Calculated properties

Formula	Space group	Case	Theory	Result
β-tellurium(I) iodide	-	-	r2SCAN+D4	principal component of the electric field gradient at the iodine nucleus 99.37 10²¹ V/m²; EFG asymmetry parameter η at I 0.01; highest ¹²⁷I NQR frequency 495.9 MHz
IrI₄F₂	#139	element: I	DFT-r2SCAN	principal component of the electric field gradient at the iodine nucleus -79.35 10²¹ V/m²; EFG asymmetry parameter η at I 0.48; ¹²⁷I quadrupolar coupling constant C_Q 1320.1 MHz; highest ¹²⁷I NQR frequency 380.1 MHz
CsIF₂	#12	-	r2SCAN+rVV10	principal component of the electric field gradient at the iodine nucleus 201.99 10²¹ V/m²; EFG asymmetry parameter η at I 0.00; highest ¹²⁷I NQR frequency 1008.1 MHz
TaIO₂F₄	#5	-	r2SCAN+D4	principal component of the electric field gradient at the iodine nucleus -201.18 10²¹ V/m²; EFG asymmetry parameter η at I 0.20; highest ¹²⁷I NQR frequency 996.5 MHz
CdI2-type MgI2	P-3m1	-	DFT-r2SCAN	principal component of the electric field gradient at the iodine nucleus -4.02 10²¹ V/m²; EFG asymmetry parameter η at I 0.00; ¹²⁷I quadrupolar coupling constant C_Q 66.80 MHz
C₂H₂I₂	#14	-	r2SCAN+rVV10	principal component of the electric field gradient at the iodine nucleus 106.67 10²¹ V/m²; EFG asymmetry parameter η at I 0.11; highest ¹²⁷I NQR frequency 531.0 MHz
CsI₃O₂	#166	-	r2SCAN+rVV10	principal component of the electric field gradient at the iodine nucleus 174.15 10²¹ V/m²; EFG asymmetry parameter η at I 0.05; highest ¹²⁷I NQR frequency 868.7 MHz
SnI₂Cl₆	#12	-	DFT-r2SCAN	principal component of the electric field gradient at the iodine nucleus 198.78 10²¹ V/m²; EFG asymmetry parameter η at I 0.00; highest ¹²⁷I NQR frequency 992.0 MHz
ordered GaI₀.₅Cl₃.₅	#5	element: I	r2SCAN+rVV10	principal component of the electric field gradient at the iodine nucleus 205.80 10²¹ V/m²; EFG asymmetry parameter η at I 0.01; ¹²⁷I quadrupolar coupling constant C_Q 3423.6 MHz; highest ¹²⁷I NQR frequency 1027.1 MHz
AsIO4	C2/c	-	r2SCAN+D4	principal component of the electric field gradient at the iodine nucleus -211.59 10²¹ V/m²; EFG asymmetry parameter η at I 0.02; highest ¹²⁷I NQR frequency 1055.9 MHz
BIO2F2	Cc	-	r2SCAN+D4	principal component of the electric field gradient at the iodine nucleus -191.02 10²¹ V/m²; EFG asymmetry parameter η at I 0.24; highest ¹²⁷I NQR frequency 942.4 MHz
ditellurium iodide	#55	-	r2SCAN+D4	principal component of the electric field gradient at the iodine nucleus -34.83 10²¹ V/m²; EFG asymmetry parameter η at I 0.40; highest ¹²⁷I NQR frequency 168.9 MHz
tetragonal CsAuI₃ perovskite	#139	-	r2SCAN+rVV10	principal component of the electric field gradient at the iodine nucleus 81.88 10²¹ V/m²; EFG asymmetry parameter η at I 0.06; highest ¹²⁷I NQR frequency 408.4 MHz
HI	P42/n	-	r2SCAN+rVV10	principal component of the electric field gradient at the iodine nucleus 85.88 10²¹ V/m²; EFG asymmetry parameter η at I 0.18; highest ¹²⁷I NQR frequency 426.0 MHz
iodine dioxide fluoride	#19	-	r2SCAN+D4	principal component of the electric field gradient at the iodine nucleus -65.86 10²¹ V/m²; EFG asymmetry parameter η at I 0.65; highest ¹²⁷I NQR frequency 307.3 MHz